DFT results

r2SCAN+D3(BJ) predicts that a neutral Se monovacancy (VSe) in ordered MoSe0.5Te1.5 in P2_1/m (simulation box of 24 atoms) has an average nearest-neighbor outward relaxation at the defect site of -0.034 Å and a maximum atomic displacement in the host lattice of 0.163 Å. PET-MAD-S 1.6 (machine-learned potential) predicts that SnHgNP in P3m1 has a bulk modulus B_0 of 71 GPa. PET-OMAD-S+D3(BJ) (machine-learned potential) predicts that a neutral Se vacancy in Al2TeSe in R3m (28-atom cell, from the pure elements) has a defect formation enthalpy ΔH_f of 3.64 eV. LDA gives WNbC2 in P4/mmm (remark: doubtful: it includes the strain energy of another functional's geometry) a mixing enthalpy with respect to Fm-3m NbC and Fm-3m WC of -15.13 meV/atom. PBEsol gives a neutral As monovacancy (VAs) in CuMgAs in P4/nmm (simulation box of 24 atoms) a DOS within ~0.4 eV of E_F of 0.159 states/eV per atom. r2SCAN predicts that substitutional Br on the Te site (BrTe) (site 5 of 6) in ordered In0.5Ga0.5Te in P3m1 (16.7% Br doping) has a calculated E_gap (HOMO-LUMO) of 0.000 eV. LDA gives a neutral Zn monovacancy (VZn) (site 3 of 3) in ordered Mg0.25Zn0.75O in Cm (32-atom supercell at -2.4% equibiaxial strain parallel to (11-20), pure elements as reservoirs) (remark: doubtful: it includes the strain energy of another functional's geometry) a defect formation enthalpy ΔH_f of 6.45 eV. PBEsol predicts that the (100) surface of PtPdGeSi in Pmn21 (5.4 Å film) has a DOS within ~0.2 eV of E_F of 0.436 states/eV per atom. PET-OMAD-S (machine-learned potential) gives Ga4P3N in P3m1 an atomic volume of 17.8 Å^3/atom. PBE predicts that a neutral interstitial Li atom (Li_i) in AlFe2BiO6 in R3 (40 atoms per supercell, pure elements as reference) has a defect formation enthalpy ΔH_f of -1.65 eV. PBE gives NbHf3C4 in R-3m an atomic volume of 12.2 Å^3/atom. PBEsol gives the (10-10) face of Sn2ZnNi in P-3m1 (14.4 Å thick layer) an average distance from each atom to its closest neighbor of 2.535 Å, a z_max − z_min of the slab's atomic positions of 12.99 Å and a minimum atomic pair distance r_min of 2.481 Å. PET-OMAD-S (machine-learned potential) gives Cd3SSeTe in Imm2 a formation energy from the elements of -0.50 eV atom⁻¹. PBEsol gives AlGaInP3 in P3m1 a calculated E_gap of 1.06 eV. r2SCAN predicts that Co2AlGa in P4/mmm has a DOS within ~0.4 eV of E_F of 0.431 states/eV per atom and a mixing enthalpy with respect to Pm-3m CoGa and Pm-3m CoAl of -1.541 meV/atom. PET-OMAD-S (machine-learned potential) gives LaYO3 in P21/m (remark: doubtful: it relaxed to a cell whose proportions differ from the given one's by over 8%) an atomic volume of 14.7 Å^3/atom. PBEsol predicts that the (111) surface of CuAl3 in Pm-3m (6.7 Å film) has an E_surf of 0.90 J/m2. PBE predicts that the (1 1 0) face of PtCu in P4/mmm (3.9 Å thick layer) has a work function φ of 5.29 eV. PBE0@PBE predicts that LiO4I in I41/a has a calculated minimum direct band gap of 4.413 eV. PBE+D3(BJ) predicts that Nb2NiS5 in Cmcm has an a-axis lattice constant of 3.351 Å, a unit cell dimension b of 11.88 Å, a unit cell dimension c of 15.03 Å, a mass density of 4.494 g/cm^3, an average distance from each atom to its closest neighbor of 2.333 Å and a mean interlayer d-spacing of 5.939 Å. PBE gives the (11-20) face of PtCs2Cl3I3 in R3m (4.0 Å thick layer) an E_surf of 0.08 J/m2. MACE-MPA-0 (machine-learned potential) gives a neutral Si vacancy (site 3 of 8) in HfTi2WSi8 in Pm (24-atom cell, from the pure elements) a defect formation enthalpy ΔH_f of 1.17 eV. LAK predicts that a neutral Se-on-Sn antisite in SnGeSSe in R3m (28-atom cell, from the pure elements) (remark: doubtful: it includes the strain energy of another functional's geometry) has a defect formation enthalpy ΔH_f of 1.25 eV. PBE predicts that a neutral Ag monovacancy (VAg) in Sn2Ag in Fm-3m (simulation box of 24 atoms) has an average nearest-neighbor outward relaxation at the defect site of -0.161 Å and a maximum atomic displacement in the host lattice of 0.161 Å.